Calculated properties

## MgIrCoAl(1 1 0) surface (F-43m, No. 216), thickness t = 12.6 Å
PBEsol+DMFT results
calculated VBM–CBM gap: 0.00 eV

## YScSb2 (P-3m1, No. 164), neutral vacancy on the Y sublattice (V_Y), 36-atom supercell, referenced to the pure elements
DFT (r2SCAN) results
E_f: 4.70 eV

## mullite-type Bi2Al4O9, As substituting for O (As_O) (site 3 of 4), site fraction 1/18
DFT (LDA) results
remark: doubtful: it includes the strain energy of another functional's geometry
ΔE_sub: 8.23 eV

## In4NP2As(0 1 0) surface (Cm, No. 8), thickness t = 10.1 Å
DFT (r2SCAN) results
average nearest-neighbor distance: 2.348 angstrom
slab thickness between the outermost nuclei: 9.095 angstrom
shortest interatomic distance: 2.072 angstrom

## Cd7ZnS5Se3 (P3m1), neutral Cd vacancy (site 3 of 7), 48-atom cell, from the pure elements
AM05 results
remark: doubtful: it includes the strain energy of another functional's geometry
E_f: 3.98 eV

## InTiF5 (Imm2), (010) surface, 8.9 Å film
HSE12 results
remark: doubtful: it includes the strain energy of another functional's geometry
E_surf: 0.02 J m⁻²

## SrO6Cl2 (Fdd2, No. 43), S substituting for Cl (S_Cl), site fraction 1/8
DFT (r2SCAN) results
cell spin magnetic moment: 1 μB
largest atomic spin magnetic moment: 0.240 μB

## ordered W0.4Mo0.6S0.8Se1.2 (Cm, No. 8), sheet, layer count 2
r2SCAN+D3(BJ) results
remark: doubtful
CBM depth below vacuum: 4.02 eV

## ordered In0.875Al0.125As0.625Sb0.375 (Pm, No. 6), Sn substituting for As (Sn_As) (site 1 of 5), site fraction 1/10
r2SCAN+rVV10 results
ΔE_sub: 1.31 eV

## AgP2VS6, Sb substituting for P (Sb_P) in a sheet, site fraction 1/4
hybrid DFT (HSE06) results
remark: not the ground state; doubtful
E_vac − E_VBM: 6.86 eV

## TaWAl6 (Cmmm, No. 65)
vdW-DF3-opt1 results
N(E) within ~0.4 eV of EF: 0.387 states/eV per atom

## RuB2 (Pmmn), (100) surface, 14.3 Å film
hybrid DFT (HSE06) results
N(E) within ~0.2 eV of EF: 0.157 states/eV per atom

## PtAuPdCu3 (I4/mmm, No. 139)
DFT (r2SCAN) results
calculated VBM–CBM gap: 0.00 eV

## cubic double perovskite Sr2AlNbO6, In substituting for Sr (In_Sr), site fraction 1/8
hybrid DFT (HSE06) results
remark: doubtful: it includes the strain energy of another functional's geometry
ΔE_sub: 6.07 eV

## Cu6Al (R-3m, No. 166)
hybrid DFT (HSE06) results
calculated VBM–CBM gap: 0.00 eV

## Ba2InO3Cl (P4/nmm), (100) surface, 10.5 Å film
DFT-PBEsol results
E_vac − E_VBM: 4.58 eV

## Ta2O5 (Cmmm, No. 65), Bi substituting for Ta (Bi_Ta), 12.5% Bi doping
hybrid DFT (HSE06) results
lattice parameter a: 3.859 angstrom
unit cell dimension b: 13.11 angstrom
unit-cell parameter c: 3.861 angstrom
average bond length at the dopant site (6 nearest neighbors): 2.053 angstrom
change in average atomic volume: 1.630 %

## Ba3Au8Sn3 (C2/m, No. 12), Cu substituting for Au (Cu_Au) (8-fold site), 12.5% Cu doping
DFT-PBEsol results
N(E) within ~0.4 eV of EF: 0.419 states/eV per atom

## Ti2AlO5(0 0 1) surface (Cmcm, No. 63), thickness t = 19.3 Å
DFT (r2SCAN) results
E_surf: 1.63 J m⁻²

## NbPd9Ag2 (P4/mmm), Cd substituting for Ag, 1 in 4
DFT (LDA) results
remark: doubtful: it includes the strain energy of another functional's geometry
ΔE_sub: -0.93 eV

## Y3Zn2Ga (C2/m, No. 12)
SevenNet-l3i5 (machine-learned potential) results
C44: 19.90 GPa
Poisson's ratio (Voigt–Reuss–Hill average): 0.339
polycrystalline longitudinal sound velocity: 4.082 km s⁻¹
aggregate shear-wave velocity VS: 2.013 km s⁻¹
θD from the mean sound velocity: 236.7 K

## ordered Hf0.2Ti0.8C (R-3m, No. 166), neutral vacancy on the C sublattice (V_C) (site 1 of 3), periodic cell with 40 atoms
DFT-PBEsol results
N(E) within ~0.4 eV of EF: 0.197 states/eV per atom

## SnGe2SiO8 (Cmmm), neutral Ge vacancy, 24-atom cell
DFT-PBEsol results
average displacement of first-nearest-neighbor atoms away from the defect site: 0.102 angstrom
maximum host-atom displacement: 0.157 angstrom

## CrB-type VB(1 0 0) surface, thickness t = 9.0 Å
LDA (VWN) results
remark: doubtful: it includes the strain energy of another functional's geometry
E_surf: 4.92 J m⁻²

## BaNbP2O8 (P-3m1), Si substituting for P, 25% Si
DFT-PBEsol results
N(E) within ~0.4 eV of EF: 0.284 states/eV per atom

## La6In2N (Fm-3m), (111) surface, 5.8 Å film
HISS results
calculated VBM–CBM gap: 0.00 eV

## ZrPdIn2 (P4/mmm)
DFT-PBEsol results
ΔEf: -0.49 eV per atom

## Pd4CuSn (C2/m, No. 12)
BEEF-vdW results
remark: doubtful: it includes the strain energy of another functional's geometry
ΔEf: -0.31 eV per atom

## Pb7S5SeTe (Imm2), neutral S vacancy (site 2 of 5), 28-atom cell, from the pure elements
SevenNet-l3i5 (machine-learned potential) results
E_f: 1.70 eV

## YPd2Al3 (P6/mmm, No. 191), Ni substituting for Al (Ni_Al), site fraction 1/18
hybrid DFT (HSE06) results
N(E) within ~0.4 eV of EF: 0.371 states/eV per atom

## Ba3NiN2O (P4/mmm), As substituting for O, 1 in 4
hybrid DFT (HSE06) results
remark: doubtful: it includes the strain energy of another functional's geometry
ΔE_sub: 4.91 eV

## Rb2WBr6 (Fm-3m)
r2SCAN+SOC results
remark: doubtful: it includes the strain energy of another functional's geometry
ΔEf: -1.32 eV per atom
expt.: formation enthalpy -1106 kJ/mol (single crystal, 298 K)